DFT results

Formula	Space group	System	Theory	Remark	Result
Sn2Ag4Ba3	C2/m	-	HSE06	-	computed band gap 0.0 eV
ordered OsSi0.5Ge0.5	P21	-	HSE06	doubtful	hole mass (harmonic mean over directions) 0.732 m_e
PtCu4	I4/mmm	(101) surface, 10.8 Å film	r²SCAN	-	mean distance to the nearest neighbour 2.476 Å; distance between the film's outermost nuclei 9.978 Å; shortest distance between two atoms 2.416 Å
ZnBe3O4 (100)	I-42m	4.0 Å film	PBEsol	-	ionization energy 6.8 eV
AlZn5Y6	Cmmm	V_Zn^{0} (site 3 of 3), 36-atom cell, from the pure elements	HSE06	doubtful: it includes the strain energy of another functional's geometry	defect formation energy 1.5 eV
ordered MnCoSi0.5Ge0.5 (11-20)	P-6m2	4.0 Å film	PBEsol+DMFT	-	largest lasting moment of a d shell in the paramagnet 2.911 μB; largest instantaneous moment of a d shell 3.228 μB
ZrPbSc2O6	R3	-	M06-HF	-	computed widest gap near the Fermi level 10.73 eV; computed gap between filled and empty levels 10.73 eV
NiBaF4 (010)	Cmc21	14.4 Å film	r²SCAN	-	mean distance to the nearest neighbour 2.087 Å; distance between the film's outermost nuclei 12.79 Å; shortest distance between two atoms 1.937 Å
Ni3CoHf2Si4	P-4m2	-	PBEsol	-	lattice constant a 3.701 Å; lattice constant c 9.618 Å
MgY2N	P63/mmc	neutral Mg vacancy, 32-atom cell	r2SCAN+D3(BJ)	-	density of states within about 0.4 eV of the Fermi level 0.811 states/eV per atom
rhombohedral GaLaO3	-	P_O, 4.17% P	PBEsol	doubtful	computed gap between filled and empty levels 0.158 eV
Cu2PtRh (11-20)	R3m	4.0 Å film	SOGGA	-	density of states within about 0.2 eV of the Fermi level 1.427 states/eV per atom
Cr2MnZnF8	C2/m	(100) surface, 3.4 Å film	HISS	not the ground state	electron affinity 4.0 eV
NiCu3Co4P4	I-42m	-	PET-OMat-S (machine-learned potential)	-	shear modulus (Hill average) 35.25 GPa; Young's modulus (Hill average) 99.30 GPa; highest zone-centre vibration of the computed cell 447.4 cm⁻¹; energy of mixing from CoNiP and CoCuP in the P4/nmm structure 0.499 meV/atom; Poisson's ratio (Hill average) 0.409; longitudinal speed of sound in a polycrystal 5.550 km/s
InY4S2	P21/m	Sn_In, 1 in 4	r2SCAN-L	-	density of states within about 0.4 eV of the Fermi level 0.628 states/eV per atom
PdY2Ge (100)	P21/m	10.8 Å film	HSE06	-	density of states within about 0.2 eV of the Fermi level 0.159 states/eV per atom
In2Pt8P	Cmmm	Pb_In, 1 in 6	mBEEF	doubtful: it includes the strain energy of another functional's geometry	substitution energy 1.5 eV
W16PbTa15	I4mm	-	MS-PBEl	-	density of states within about 0.4 eV of the Fermi level 0.684 states/eV per atom
HoCrO4	I41/amd	-	PBEsol+DMFT	4f levels left out	computed band gap 0.0 eV
V10Ge7	P-31m	In_Ge (12-fold site), 1 in 14	r2SCAN+SOC	-	density of states within about 0.4 eV of the Fermi level 0.729 states/eV per atom
Au3CuIn	-	(100) film, about 8 Å thick (on the ordered crystal's own axes)	PBEsol	-	work function 4.6 eV
Al3IrSc4	Pmmm	V_Sc^{0} (next to 6 Al, 2 Ir and 6 Sc), 32-atom cell	PBEsol	-	density of states within about 0.4 eV of the Fermi level 0.482 states/eV per atom
Cd2MgS3	Cmc21	-	HSE06	-	lattice constant a 12.35 Å; lattice constant b 7.131 Å; lattice constant c 6.678 Å; density 3.900 g/cm³; mean distance to the nearest neighbour 2.482 Å; shortest distance between two atoms 2.449 Å
MgZnBi	-	sheet	r2SCAN+SOC	-	work function 3.9 eV